First-principles data

Q: What does HSE12 give for Pb2WO5 (space group C2/c)?
A: The bulk modulus B0 is 76 GPa.

Q: What does DFT (PBEsol) give for In4PAs2Sb (space group P-4m2)?
A: The bulk modulus B0 is 54 GPa.